First-principles data

compound & symmetry & method & bulk modulus B [GPa] \\
\hline
YZnSn & #194 & r²SCAN & 71 \\